Within r²SCAN, the (150) surface of FeSiB (Cmcm) is found to have a vacuum work function of 4.72 eV.

Within r²SCAN, the (010) surface of HfTi3N (Pmn21) is found to have a vacuum work function of 3.42 eV.

A (10-14) slab of HfNbC2 (No. 166) was studied in r2SCAN+rVV10, where its vacuum work function equals 3.64 eV.

A (112) slab of Sc2Pd2In (No. 136) was studied in r²SCAN, where its vacuum work function equals 3.70 eV.

Within r²SCAN, a (110) slab of V2WMo (No. 225) is found to have a vacuum work function of 4.78 eV.

A (221) slab of Nb6RhPd (No. 200) was studied in r²SCAN, where its vacuum work function equals 3.86 eV.

A (201) slab of Ta2VB2 (No. 127) was studied in r²SCAN, where its vacuum work function equals 4.52 eV.

Within r²SCAN, a (510) slab of Sc5O2 (No. 15) is found to have a vacuum work function of 3.37 eV.

A (110) slab of MgIn3 (No. 221) was studied in r2SCAN+rVV10, where its vacuum work function equals 3.95 eV.

A (100) slab of Zr6Pd7Ga16 (No. 225) was studied in r²SCAN, where its vacuum work function equals 4.37 eV.

A (100) slab of B1 HfN was studied in r²SCAN, where its vacuum work function equals 2.11 eV. In the lab, HfN (Fm-3m) shows a work function of 3.7 eV.

Within r²SCAN, the (001) surface of BaCoSi2 (Pmmn) (no spin) is found to have a vacuum work function of 1.53 eV.

Within r²SCAN, the (111) surface of Gd3AlN (Pm-3m) is found to have a vacuum work function of 3.82 eV.

Within r²SCAN, a (310) slab of Ru2Be2Ga (No. 127) is found to have a vacuum work function of 4.44 eV.

Within GGA-PBEsol, the (102) surface of Nb5Si3 (I4/mcm) is found to have a vacuum work function of 4.20 eV.

A (10-14) slab of Mo6Fe7 mu phase was studied in r²SCAN, where its vacuum work function equals 4.24 eV.